compound & symmetry & case & theory & remark & substitution energy [eV] \\
\hline
triclinic CaSi$_2$O$_5$ & - & silicon-site antimony (site 5 of 5), 1/8 substitution & r2SCAN+D3(BJ) & - & 7.3 \\
tetragonal LaRh$_2$GaGe & I4mm & gallium-site copper, 1/5 substitution & r2SCAN & - & 1.4 \\
tetragonal ordered Hf$_{0.5}$Ti$_{0.5}$Zn & P4/mmm & titanium-site scandium, 1/8 substitution & HSE06 & doubtful: it includes the strain energy of another functional's geometry & -0.2 \\
δ′-NbN & P63/mmc & Si substituting for Nb, 1 in 18 & r2SCAN+rVV10 & doubtful: it includes the strain energy of another functional's geometry & 4.7 \\